DFT results

With optB86b-vdW on r2SCAN geometries, we obtain for dissolved La in W (Im-3m) (remark: the same calculation in r2SCAN missed its lab check on differences between solutes; may not be converged with the cell's size; this route is in doubt) an equilibrium E$_{a}$ for diffusion via vacancies, from the ground-state site of 4.53 eV. Calculations on iridium impurity atoms dissolved in elemental ruthenium (P6$_{3}$/mmc) with optB86b-vdW on r2SCAN geometries (remark: the same calculation in r2SCAN missed its lab check on differences between solutes) yield an equilibrium E$_{a}$ for diffusion via vacancies, from the ground-state site of 5.33 eV.